Formula	System	Method	Remark	Core-level Cl 2p3/2 binding energy (from the vacuum level of the adsorbate-free surface, calibrated to one measured line) [eV]
hydroxylated monoclinic HfO2(001) surface (7.6 bridging OH/nm²)	Cl atom (bonded to Al; accepting an H bond from O; one of 2 alike) of intact adsorbed AlCl3, θ = 0.95 nm⁻²	r2SCAN ΔSCF on r2SCAN+rVV10 geometries	its lab check passed, but had no case like this; at best metastable, as a reacted form is lower	204.25